We ran DFT-PBEsol on hydrogen migration along a Σ5 [001](210) symmetric tilt grain boundary of bcc-W (remark: the same calculation in r2SCAN missed its lab check) and found that its segregation energy, E_seg, with respect to the most stable bulk site in W (negative for attraction) is -1.05 eV.